When the Nb-Au-Zn compound NbAuZn (No. 107) is calculated with r2SCAN, the states at Fermi level with spin-orbit coupling is 0.32 per eV per atom.

We ran r2SCAN on Ho6Zn23 (Fm-3m) and found that its mean Bader charge (Ho) is 1.36 e and its mean Bader charge (Zn) is -0.35 e.

When PaCoGeH (P-6m2) is calculated with r2SCAN, the states at the Fermi level is 0.34 per eV per atom.

When C4H8Br2CuN2O4 (No. 15) is calculated with r²SCAN+rVV10, the nearest neighbours (H–O) is 0.98 Å, the nearest neighbours (H–C) is 1.08 Å, the nearest neighbours (N–O) is 1.30 Å, the nearest neighbours (Cu–O) is 1.97 Å and the nearest neighbours (Cu–Br) is 2.38 Å.